{"compound": "Na5NiO2S", "space_group": "P4/mmm, no. 123", "method": "DFT (r2SCAN)", "number of electrons in occupied 3d states per Ni atom": 8.5, "mean energy of the filled nickel 3d states measured from the valence band edge [eV]": -1.78, "number of electrons in occupied 2p states per O atom": 5.3, "mean energy of the filled oxygen 2p states measured from the valence band edge [eV]": -3.77, "number of electrons in occupied 3p states per S atom": 5.4, "mean energy of the filled sulfur 3p states measured from the valence band edge [eV]": -2.33}
{"compound": "CrSiTe4", "space_group": "C2/m", "method": "r2SCAN+rVV10", "number of electrons in occupied 3d states per Cr atom": 4.9, "occupied Cr 3d band center relative to the Fermi level [eV]": -1.97, "number of electrons in occupied 3p states per Si atom": 2.5, "number of electrons in occupied 5s states per Te atom": 1.8, "occupied Te 5s band center relative to the Fermi level [eV]": -10.98, "number of electrons in occupied 5p states per Te atom": 4.2}
{"compound": "Ba2CdTe3", "space_group": "Pnma, no. 62", "method": "r2SCAN+rVV10", "number of electrons in occupied 5p states per Te atom": 5.3, "mean energy of the filled tellurium 5p states measured from the valence band edge [eV]": -1.48}
{"compound": "C10H10Br2CdN2S2", "space_group": "Fdd2, no. 43", "method": "r2SCAN+rVV10", "number of electrons in occupied 2p states per N atom": 3.5, "mean energy of the filled nitrogen 2p states measured from the valence band edge [eV]": -7.26, "number of electrons in occupied 1s states per H atom": 0.6, "mean energy of the filled hydrogen 1s states measured from the valence band edge [eV]": -6.59, "number of electrons in occupied 4d states per Cd atom": 10, "mean energy of the filled cadmium 4d states measured from the valence band edge [eV]": -7.42}
{"compound": "Rb3UPu2S6", "space_group": "C2/m, no. 12", "method": "r2SCAN+rVV10", "number of electrons in occupied 4p states per Rb atom": 6.0, "mean energy of the filled rubidium 4p states measured from the valence band edge [eV]": -12.19, "number of electrons in occupied 6d states per U atom": 2.1, "number of electrons in occupied 5f states per U atom": 3.0, "mean energy of the filled uranium 5f states measured from the valence band edge [eV]": -0.59, "number of electrons in occupied 6d states per Pu atom": 1.9}
{"compound": "Ba2Ag6AuZn", "space_group": "C2/m, no. 12", "method": "DFT (r2SCAN)", "number of electrons in occupied 5p states per Ba atom": 6.0, "occupied Ba 5p band center relative to the Fermi level [eV]": -14.33, "number of electrons in occupied 4d states per Ag atom": 9.9, "occupied Ag 4d band center relative to the Fermi level [eV]": -4.99, "number of electrons in occupied 5d states per Au atom": 9.8, "occupied Au 5d band center relative to the Fermi level [eV]": -4.40}
{"compound": "Ca2NiRhGe4", "space_group": "Amm2, no. 38", "method": "DFT (r2SCAN)", "number of electrons in occupied 3d states per Ni atom": 8.9, "occupied Ni 3d band center relative to the Fermi level [eV]": -2.19, "number of electrons in occupied 4d states per Rh atom": 8.5, "occupied Rh 4d band center relative to the Fermi level [eV]": -2.93, "number of electrons in occupied 4s states per Ge atom": 1.6, "occupied Ge 4s band center relative to the Fermi level [eV]": -8.67}
{"compound": "Au8Zn2Al", "space_group": "C2/m, no. 12", "method": "DFT (r2SCAN)", "number of electrons in occupied 5d states per Au atom": 9.7, "occupied Au 5d band center relative to the Fermi level [eV]": -4.78, "number of electrons in occupied 3d states per Zn atom": 10, "occupied Zn 3d band center relative to the Fermi level [eV]": -7.74, "number of electrons in occupied 3p states per Al atom": 2.6, "occupied Al 3p band center relative to the Fermi level [eV]": -4.44}